When Mo$_{6}$C$_{5}$ (C2/m) is calculated with DFT (PBEsol), the formation energy per atom is -0.04 eV per atom.